Computed values

Crystal & Space group & System & Method & Remark & Result \\
\hline
zinc blende InP & F-43m, no. 216 & nearest-neighbor Se$_\text{P}$–Mg$_\text{In}$ pair & HSE06 & - & association energy (> 0 is attractive) for (Mg$_\text{In}$–Se$_\text{P}$)$^{×}$ from Mg$_\text{In}$′ + Se$_\text{P}^{•}$ 0.54 eV \\
m-HfO$_2$ & - & nearest-neighbor F$_\text{i}$–Ti$_\text{Hf}$ pair & PBE0 & the host may rearrange around Ti_Hf–F_i(0); Ti_Hf–F_i can rearrange into a lower defect; the host may rearrange around F_i(0); F_i can rearrange into a lower defect & association energy (> 0 is attractive) for (Ti$_\text{Hf}$–F$_\text{i}$)$^{×}$ from Ti$_\text{Hf}^{×}$ + F$_\text{i}^{×}$ 0.23 eV \\
wurtzite GaN & P63mc & B on Ga's site next to Ca on Ga's site & HSE06 & - & association energy (> 0 is attractive) for Fermi level at the valence band maximum 0.90 eV; association energy (> 0 is attractive) for Fermi level in the middle of the gap 0.38 eV; association energy (> 0 is attractive) for Fermi level at the conduction band minimum 0.38 eV; association energy (> 0 is attractive) for neutral defects 0.93 eV \\
4H-SiC & P6$_3$mc, no. 186 & nearest-neighbor Ge$_\text{Si}$–As$_\text{Si}$ pair & HSE06 & - & association energy (> 0 is attractive) for Fermi level at the valence band maximum 0.00 eV; association energy (> 0 is attractive) for Fermi level in the middle of the gap 0.00 eV; association energy (> 0 is attractive) for Fermi level at the conduction band minimum 0.00 eV; association energy (> 0 is attractive) for neutral defects 0.00 eV \\